r²SCAN+rVV10 gives an aluminum-for-platinum substitution (Al_{Pt}) (next to 5 Ag and 3 Pt) in Ag5Pt5Sr2 (space group Pmmm, #47) (1 out of 10) a D(E) averaged from about 0.4 eV below to about 0.4 eV above EF of 0.335 states/eV per atom.
r²SCAN+SOC predicts that Ru2WTi3(110) (space group P4/mmm, #123) (6.5 Å slab) has a WF of 4.7 eV.